Formula & Symmetry & Case & lab value & Theory & Remark & Result \\
\hline
K2Zn(NH2)4 & P-1 & holes & - & r2SCAN + SOC & - & Seebeck coefficient (1e+18 cm⁻³ doping, 300 K) 629 μV/K; Seebeck coefficient (1e+19 cm⁻³ doping, 300 K) 431 μV/K; Seebeck coefficient (1e+20 cm⁻³ doping, 300 K) 239 μV/K; Seebeck coefficient (1e+21 cm⁻³ doping, 300 K) 79 μV/K \\
Pr2O2(CN2) & P-3m1 & - & - & r²SCAN & - & largest ωLO among the polar modes 2199 cm⁻¹ \\
Hf3AlN & Cmcm & - & - & r²SCAN & - & average frequency weighted by the Hf partial VDOS 131 cm⁻¹; average frequency weighted by the Al partial VDOS 294 cm⁻¹; average frequency weighted by the N partial VDOS 489 cm⁻¹ \\
Cu4SiP8 & I41/a & - & - & r²SCAN & - & thermal pressure coefficient along the a axis at 300 K 3.4 MPa/K; thermal pressure coefficient along the b axis at 300 K 3.4 MPa/K; thermal pressure slope ∂Pth/∂T along c at 300 K 3.1 MPa/K \\
WOCl4 & I4 & - & - & r2SCAN+rVV10 and r2SCAN & - & elastic constant C16 1.6 GPa \\
LaCuW2O8 & P-1 & - & - & r2SCAN + SOC & The undoped crystal's own electrons and holes change the coefficient by 10 μV/K or more up to 10¹⁸ per cm³ at 900 K, and the second set's often at heavier doping and lower temperature too. Those values hang on the gap, and on giving electrons and holes the same relaxation time. r2SCAN usually makes a gap too narrow. HSE06 gives these bands a gap of 2.63 eV & thermopower S (undoped, best-conducting direction, 900 K) -554 μV/K; thermopower S at 900 K (undoped, direction of second-highest electrical conductivity) -735 μV/K; undoped Seebeck coefficient along the third-best conducting direction at 900 K -384 μV/K \\
trirutile Al2TeO6 & - & evaluated at temperature T = 600 K & - & r²SCAN & - & median mean free path of heat-carrying phonons 29 nm; median group velocity of heat-carrying phonons 4.4 km s⁻¹; median lifetime of heat-carrying phonons 5.3 ps \\
Sr2CaP2 & Cmc21 & holes in the valence band & - & HSE06 + SOC & - & (PF/τ)_max (300 K) 7.8 ×10¹⁰ W/(m K² s); (PF/τ)_max (600 K) 17 ×10¹⁰ W/(m K² s); (PF/τ)_max (900 K) 23 ×10¹⁰ W/(m K² s) \\
RbVCl3 & P63/mmc & - & - & r2SCAN+U+rVV10 and HSE06 & - & static k value 6.8 \\
InVF4 & C2/c & - & - & HSE06 & - & high-frequency dielectric constant 3.44; optical index n 1.85; birefringence magnitude 0.152; sub-gap reflectivity R 0.090; electronic dipole polarizability 9.49 Å³ per formula unit \\
SrBr2·6H2O & P321 & - & refractive index = 1.535 (at 589 nm, least principal value) & r2SCAN and r2SCAN+rVV10 & - & high-frequency dielectric constant 2.50; ionic dielectric constant 3.86; optical index n 1.58; birefringence magnitude 0.047; sub-gap reflectivity R 0.051; electronic dipole polarizability 18.6 Å³ per formula unit \\
Ca3GaAs3 & Pnma & - & - & r2SCAN + SOC & The undoped crystal's own electrons and holes change the coefficient by 10 μV/K or more up to 10¹⁹ per cm³ at 900 K, and the second set's often at heavier doping and lower temperature too. Those values hang on the gap, and on giving electrons and holes the same relaxation time. r2SCAN usually makes a gap too narrow. HSE06 gives these bands a gap of 0.95 eV & σ/τ (undoped, 600 K) 0.0069 ×10¹⁸ per Ω m s; σ/τ (undoped, 900 K) 0.12 ×10¹⁸ per Ω m s \\
Al3AsTe3 & Cm & evaluated at temperature T = 600 K & - & r2SCAN+rVV10 & - & ω at 50% κph accumulation (100 nm grains) 59 cm⁻¹; ω at 90% κph accumulation (100 nm grains) 105 cm⁻¹ \\
La2N2Se & C2/c & n-type carriers & - & HSE06 + SOC & - & Seebeck coefficient (1e+18 cm⁻³ doping, 300 K) -425 μV/K; Seebeck coefficient (1e+19 cm⁻³ doping, 300 K) -249 μV/K; Seebeck coefficient (1e+20 cm⁻³ doping, 300 K) -157 μV/K; Seebeck coefficient (1e+21 cm⁻³ doping, 300 K) -76 μV/K \\
BaCrAsO6 & P312 & evaluated at temperature T = 600 K & - & r2SCAN+U & - & ω at 50% κph accumulation (100 nm grains) 67 cm⁻¹; ω at 90% κph accumulation (100 nm grains) 326 cm⁻¹ \\
BaMg3(CO3)4 & R32 & - & - & r²SCAN & - & ordinary refractive index 1.688; index of refraction for c-polarized light 1.532 \\